First-principles data

Q: What does PBEsol + Landauer transport give for substitutional Ti on the Ru site at the Σ7(321)[-111] symmetric tilt grain boundary in CsCl-type RuAl (1.0 solute atoms per nm²) (remark: the same calculation in r2SCAN missed its lab check on pure metals' clean boundaries; may not be converged)?
A: The additional specific resistance due to the solute is 0.010 fΩ m², the resistance–area product (RA) is 1.07 fΩ m², the mean electron reflection probability is 59.5 % and the Landauer conductance divided by cross-sectional area is 0.5535 ×10¹⁵ S/m².

Q: What does LAK with a full core hole on r²SCAN geometries give for an O atom (neighbours Zn at 1.98 Å (which has 4 O), Zn at 2.00 Å (4 O), In at 2.15 Å (5 O), In at 2.25 Å (6 O); 2.56 Å from the defect) at an O vacancy (charge 0; the missing O was bonded to 1 In and 2 Zn; nearest metals Zn at 1.6 Å, Zn at 1.6 Å, In at 2.1 Å, Zn at 2.8 Å and In at 3.0 Å) in a-In–Ga–Zn–O with cation ratio In:Ga:Zn = 1:1:2 (1 eV broadening, energy scale calibrated to ZnO's measured peak) (remark: not checked against measurements; a learned potential made the glass)?
A: The σ$_{peak}$ (O K-edge absorption, 1st of 2 peaks) is 0.78 Mb and the oxygen K-edge photoabsorption cross section at peak 2 of 2 is 0.82 Mb.

Q: What does HISS give for an N vacancy with added H and F near the interface of Al2O3 on GaN(0001) (1.5 Å into the GaN from interface 1, the Ga face, (0001), of GaN against Al2O3) (remark: one site in one model; a metastable level in HSE06; includes a wider rearrangement of the stack; an unsure charge correction; the same calculation in HSE06 missed its lab check)?
A: The (-2/-3) charge transition level above the VBM of GaN is 4.03 eV.

Q: What does r²SCAN with half a core hole give for an O atom (neighbours Zn at 1.97 Å (which has 4 O), In at 2.12 Å (6 O), In at 2.21 Å (6 O), In at 2.29 Å (3 O); 3.16 Å from the defect) at an O vacancy (charge 0; the missing O was bonded to 3 In; nearest metals In at 1.6 Å, In at 1.9 Å, In at 2.1 Å, In at 3.6 Å and In at 3.6 Å) in amorphous ternary oxide containing indium and zinc in a mole ratio of 5 to 1 (remark: such values missed their lab check; a learned potential made the glass)?
A: The O K-edge absorption onset shift relative to the same atom without the defect is -0.36 eV and the shift in the center of gravity of the O K-edge absorption relative to the same atom without the defect is -0.17 eV.